interstitial H near the interface of amorphous Al2O3 on amorphous SiO2, 4.7 Å into the amorphous SiO2 from interface 1, bonded to 1 O at charge +1, bonded to 1 Si at charge -1
functional: TASK
remark: one site in one model; includes a wider rearrangement of the stack; not converged with the cell's size; the same calculation in HSE06 missed its lab check
transition level above valence band of amorphous Al2O3 (+1/-1): 3.55 eV